First-principles data

Task: estimate the B3LYP-D4/C-PCM with no outer waters result for [Zn(C<sub>6</sub>H<sub>5</sub>N<sub>3</sub>)(H<sub>2</sub>O)<sub>5</sub>]²⁺ in aqueous solution (octahedral, singlet, ligand bound by 1 ring N, protonated at ring N; ligand, in any protonation state: benzotriazole).
Answer: largest harmonic vibrational wave number ν̃ 3828 cm^-1

Q: What does B3LYP-D4/C-PCM with no outer waters give for aqueous [Cu(S2O3)(H2O)3] (square pyramidal, doublet, ligand bound by 1 S and 1 sulfuryl O; ligand, in any protonation state: thiosulfate)?
A: The largest harmonic vibrational wave number ν̃ is 3833 cm^-1.

Task: estimate the B3LYP-D4/C-PCM with no outer waters result for the [NbOF<sub>2</sub>(OH)<sub>2</sub>(H<sub>2</sub>O)]⁻ anion in water (distorted octahedral, S = 0).
Answer: largest harmonic vibrational wave number ν̃ 3839 cm^-1

Q: What does B3LYP-D4/C-PCM with no outer waters give for the [Ge(OH)<sub>3</sub>]⁻ anion in water (trigonal-pyramidal geometry, singlet state)?
A: The largest harmonic vibrational wave number ν̃ is 3801 cm^-1.